First-principles data

Compound  Space group  Theory  d_NN(Au–Sn) [angstrom]
tetragonal Au2Sn intermetallic  I4/mmm  r2SCAN  2.77